## Cu5F8In (space group C2/m)
DFT-HSE06 results
mean distance between the copper site and the 6 closest atoms: 2.499 angstrom

## Cu2Bi2O7 (space group C2/m)
DFT-r2SCAN results
mean distance between the copper site and the 6 closest atoms: 2.153 angstrom

## Cu2Se3Si (space group P21/c)
DFT-HSE06 results
mean distance between the copper site and the 6 closest atoms: 2.596 angstrom

## Cu2F8NiSr (space group P2/m)
DFT-PBEsol results
remark: not the ground state
mean distance between the copper site and the 6 closest atoms: 2.061 angstrom

## CuFe2PdTe8 (space group C2/m)
DFT-PBEsol results
mean distance between the copper site and the 6 closest atoms: 2.675 angstrom

## CuS4Sn2Y (space group P2/m)
DFT-r2SCAN results
mean distance between the copper site and the 6 closest atoms: 2.677 angstrom

## CuSe4V2 (space group C2/m)
DFT-r2SCAN results
mean distance between the copper site and the 6 closest atoms: 2.580 angstrom